DFT results

When a kink in the A step (close-packed, with a square microfacet) on the (111) surface of Cu (Fm-3m, #225) (unreconstructed, from the vicinal (659) surface with kinks 8.8 Å apart and terraces 8.3 Å wide) is calculated with r2SCAN+rVV10 on rescaled PBEsol geometries (remark: this method missed its lab check), the average thermal kink spacing estimated at 25 °C for non-interacting kinks is 33 nm.